First-principles data

According to r2SCAN meta-GGA, C₂Nb₆Ni₃V₃ in Imm2 has an E_form of -0.38 eV atom⁻¹. At the r2SCAN+U level, F₆MoNaRb₂ in Fm3̄m shows an E_VBM − E_VBM(opposite spin) of 3.12 eV and an E_CBM(opposite spin) − E_CBM of 0.25 eV. At the r2SCAN meta-GGA level, Au₈In₂Mn in C2/m shows an average volume per atom of 18.1 Å3/atom. At the r2SCAN meta-GGA level, C₄Ca₂LaRu in C2/m shows an elastic stiffness constant C11 of 195 GPa, an elastic stiffness constant C12 of 6.5 GPa, an elastic stiffness constant C13 of 71.0 GPa, an elastic stiffness constant C22 of 134 GPa, an elastic stiffness constant C23 of 56.2 GPa and an elastic stiffness constant C33 of 109 GPa. At the r2SCAN meta-GGA level, Ca₂Pt₈Si in Amm2 shows an average volume per atom of 18.1 Å3/atom. According to r2SCAN meta-GGA, Al₂Sc in P6₃/mmc has an electron occupation of the 3d subshell per scandium atom of 1.9, an occupied Sc 3d band center relative to the Fermi level of -1.47 eV, an electron occupation of the 3p subshell per aluminum atom of 2.4 and an occupied Al 3p band center relative to the Fermi level of -3.47 eV. At the r2SCAN meta-GGA level, Pt₆RhTa₂ in C2/m shows a Fermi-level DOS including spin-orbit effects of 0.50 per eV per atom and a binding energy per atom relative to free atoms (SOC included) of 6.33 eV atom⁻¹. According to r2SCAN+rVV10 shifted to the HSE06 gap, CsNI in C2/m has a 589 nm index of refraction with vibration direction approximately normal to (100) of 1.59, a RI at 589 nm (along b) of 1.62 and a refractive index at 5° from [001] at a wavelength of 589 nm of 1.66. At the r2SCAN meta-GGA level, Y2Pt4GaSn3 in P-4m2 shows an electron occupation of the 4d subshell per yttrium atom of 2.0, an occupied Y 4d band center relative to the Fermi level of -2.41 eV, an electron occupation of the 5d subshell per platinum atom of 9.1, an occupied Pt 5d band center relative to the Fermi level of -3.71 eV, an electron occupation of the 4s subshell per gallium atom of 1.2 and an occupied Ga 4s band center relative to the Fermi level of -6.92 eV. At the r2SCAN+rVV10 level, BrI₂La₂N in C2/m shows an average partial charge on lanthanum by Bader partitioning of 1.87 e, an average partial charge on nitrogen by Bader partitioning of -1.72 e, an average partial charge on iodine by Bader partitioning of -0.65 e and an average partial charge on bromine by Bader partitioning of -0.72 e. At the r2SCAN+U level, Co₃Na₃NiO₈ in R3̄m shows a nearest-neighbour Ni–O distance of 1.88 Å, a nearest-neighbour Co–O distance of 1.92 Å and a nearest-neighbour Na–O distance of 2.32 Å. At the r2SCAN+rVV10 level, BrCl₂Cs₅O in Immm shows an electron effective mass for density of states calculations of 0.43 m0, a conduction band effective density of states Nc at 300 K of 7.2e+18 cm^-3, an energy distance from the lowest conduction band to the next of 0.86 eV, a hole mass of 0.97 m0, an effective hole mass for density of states calculations of 5.9 m0 and an effective density of states in the valence band at 300 K of 3.6e+20 cm^-3. At the r2SCAN+rVV10 shifted to the HSE06 gap level, AgBr₄IPb₂ in C2/m shows a refractive index at 25° from [001] at a wavelength of 589 nm of 2.45, a principal refractive index at 589 nm (48° from a) of 2.68 and a RI at 589 nm (along b) of 2.69. According to r2SCAN meta-GGA, Co₃Si₅Tb₂ in C2/c has a Tb 5d partial density of states at the Fermi level per eV per Tb atom of 0.32, a Co 3d partial density of states at the Fermi level per eV per Co atom of 0.53 and a Si 3p partial density of states at the Fermi level per eV per Si atom of 0.14. According to r2SCAN+rVV10, PbSnS3 in Pnma has a B/G ratio of 1.59, a longitudinal wave velocity of 3.36 km/s, a speed of sound (transverse waves) of 1.97 km/s, an average speed of sound of 2.18 km/s, a Debye temperature (ΘD) of 227 K and a minimal lattice thermal conductivity (k_min) of 0.49 W/mK. According to r2SCAN+rVV10, K2AuInI6 in R3 has an E_form of -0.88 eV atom⁻¹. According to r2SCAN + spin-orbit coupling, Ag₂Br₂Cl₂Pd in Cmce has a hole-band spin splitting of 0.00 meV, an α (VB spin splitting) of 0.00 eV Å, a spin-splitting energy ΔE (CB) of 0.00 meV and a conduction-band spin-splitting coefficient α of 0.00 eV Å. According to r2SCAN meta-GGA, Na5Li3Ti2S8 in C2/c has a compression modulus of 32 GPa. According to r2SCAN meta-GGA, Na2PdO2 in Cmc21 has a convex hull distance ΔE_hull of 8 meV atom⁻¹, an E_coh of 3.61 eV atom⁻¹ and a mass density of 4.75 g/cm3. Experimentally, Na2PdO2 (orthorhombic) has a density of 4.6 g/cm³ (X-ray density, X-ray diffraction). According to r2SCAN meta-GGA, CuRhTi₆ in I4/mmm has an average volume per atom of 15.7 Å3/atom. At the r2SCAN meta-GGA level, Ag₂Sc₃Sn₄ in C2/m shows a Fermi-level DOS including spin-orbit effects of 0.42 per eV per atom. According to r2SCAN meta-GGA, Cu₂InLa₂ in P4/mbm has an electric field gradient Vzz at La of 1.25 ×10²¹ V/m², an asymmetry parameter of the electric field gradient at La of 0.44, a magnitude of the La quadrupole coupling constant of 6.20 MHz, a highest ν_NQR(La) of 1.30 MHz, an electric field gradient Vzz at Cu of 5.74 ×10²¹ V/m² and an asymmetry parameter of the electric field gradient at Cu of 0.26. According to r2SCAN meta-GGA, AlPd₅Ta in P4/mmm has a real part of the relative permittivity at 633 nm of 25 and an imaginary permittivity ε″ at 633 nm of 32. According to r2SCAN meta-GGA, NiPdRhS₄ in Imma has a modulus of rigidity of 32.4 GPa, a modulus of elasticity in tension of 89.3 GPa, a ν of 0.38, a mass density of 5.64 g/cm3, a bulk modulus of 124 GPa and a universal anisotropic index of 0.06.